{"compound": "orthorhombic YScPt", "space_group": "Pnma, No. 62", "method": "DFT (PBE)", "magnetic moment [μB/atom]": 0.0}